HfAuAl (P63/mmc, hexagonal) was studied in PET-MAD-S 1.6 (machine-learned potential), where its lowest zone-centre optic mode frequency (negative when imaginary) equals -67.23 1/cm. lime (CaO) (under uniaxial strain of -1.5% in the [110] direction) was studied in rigid-ion Morse (force field), where its lowest zone-centre optic mode frequency (negative when imaginary) equals 385.4 1/cm. Within DFT-r2SCAN, Zr2Hf3Ir (R-3m, rhombohedral) is found to have a lowest zone-centre optic mode frequency (negative when imaginary) of 52.00 1/cm. Within DFT-r2SCAN, NiCu2Sn4 (C2/m, monoclinic) (under uniaxial strain of -1% in the [001] direction) is found to have a lowest zone-centre optic mode frequency (negative when imaginary) of 74.60 1/cm.